| crystal | symmetry | system | functional | result | experimental value |
|---|---|---|---|---|---|
| MgZn3S2Se2 | No. 156 | at 2 GPa | WC | direction-averaged hole mass mh (harmonic mean) 0.335 mₑ | - |
| Cr2Te3 | R-3 | - | PBEsol | heat of formation -0.1 eV atom⁻¹ | - |
| InGaScAlO6 | Cm | - | PBEsol | calculated energy gap 2.8 eV | - |
| SnZrTiS6 | - | 2D slab | r2SCAN | E_vac − E_VBM 6.8 eV | - |
| SnSi5 | No. 156 | under biaxial strain of -2.4% in the (0001) plane | LDA | lowest optical phonon frequency at Γ (imaginary shown as negative) 67.52 cm⁻¹ | - |
| Zn2Sc3AlO8 | No. 166 | - | PBEsol | electron effective mass 0.38 mₑ | - |
| zinc-blende AgI | - | under biaxial strain of -3% in the (001) plane | HSE06 | calculated Eg (direct) 2.456 eV | unstrained AgI (zincblende, F-43m): band gap 2.8 eV |
| ordered CdSe0.5Te0.5 | No. 160 | - | HSE06@PBE | calculated Eg (direct) 0.802 eV | - |